Calculated properties

According to DFT (r2SCAN), tetragonal FeCoRh6 in P4/mmm (remark: metallic, and in good metals electrons carry most of the heat) has a B/G ratio of 2.08, a P-wave velocity VP of 5.99 km s⁻¹, a vt of 3.24 km s⁻¹, an average speed of sound of 3.62 km s⁻¹, a Debye temperature θD of 454 K and a minimum phonon thermal conductivity of 1.2 W/(m·K). According to r2SCAN+rVV10, orthorhombic Ba2Pd2GaAl in Ibam has an imaginary dielectric function ε2 (interband only) at 3 eV of 5.1 and an imaginary dielectric function ε2 (interband only) at 5 eV of 3.9. According to r2SCAN+rVV10, TbH2Br in R-3m has a ΔEf of -1.28 eV per atom. According to DFT (r2SCAN), tetragonal Li6Te2S in I4/mmm has a principal EFG component Vzz at the Te site of 5.63 ×10²¹ V/m², an asymmetry parameter η of the Te EFG tensor of 0.00, a principal EFG component Vzz at the S site of -2.36 ×10²¹ V/m², an asymmetry parameter η of the S EFG tensor of 0.00, a magnitude of e²qQ/h at the S site of 3.96 MHz and a highest-frequency S NQR line of 1.98 MHz. According to DFT (r2SCAN), tetragonal NpOs2Si2 in I4/mmm has an abs. cross section per particle volume (small sphere in water, 400–700 nm) of 14 μm²/μm³ and an abs. cross section per particle volume (small sphere in water, 700–1350 nm) of 6.5 μm²/μm³. At the DFT (r2SCAN) level, Zr3Co8Pt in R3m shows a per-atom electron population of the occupied Zr(4d) states of 3.2, a normalized first moment of the occupied Zr 4d projected density of states about EF of -2.74 eV, a per-atom electron population of the occupied Co(3d) states of 7.8, a normalized first moment of the occupied Co 3d projected density of states about EF of -2.64 eV, a per-atom electron population of the occupied Pt(5d) states of 9.0 and a normalized first moment of the occupied Pt 5d projected density of states about EF of -3.69 eV. According to DFT (r2SCAN), monoclinic Pd2Cu3Zn4 in C2/m has a principal EFG component Vzz at the Pd site of 3.31 ×10²¹ V/m², an asymmetry parameter η of the Pd EFG tensor of 0.47, a magnitude of e²qQ/h at the Pd site of 52.9 MHz and a highest-frequency Pd NQR line of 15.3 MHz. According to DFT (r2SCAN), rhombohedral Ba3ZnPtO6 in R-3c has a B/G ratio of 2.78, a P-wave velocity VP of 4.67 km s⁻¹, a vt of 2.30 km s⁻¹, an average speed of sound of 2.59 km s⁻¹, a Debye temperature θD of 309 K and a minimum phonon thermal conductivity of 0.83 W/(m·K). At the DFT (r2SCAN) level, monoclinic La8CoNiPt2 in P2/m shows an average La Bader charge of 1.03 e, an average Co Bader charge of -1.90 e, an average Ni Bader charge of -1.88 e and an average Pt Bader charge of -2.23 e. At the r2SCAN + spin-orbit coupling level, triclinic C18H18O2 in P-1 shows a SOC-induced valence-band spin splitting of 0.00 meV, a k-linear spin-splitting coefficient of the valence band of 0.00 eV Å, a magnitude of the conduction-band spin splitting of 0.00 meV and a spin-splitting parameter α of the conduction band of 0.00 eV Å. At the r2SCAN+U level, tetragonal Sr2VMoO6 in I4/mmm shows a volume of 12.2 A^3/atom. According to DFT (r2SCAN), triclinic Hf15SiO32 in P1 has an average Hf Bader charge of 2.73 e, an average Si Bader charge of 3.28 e and an average O Bader charge of -1.38 e.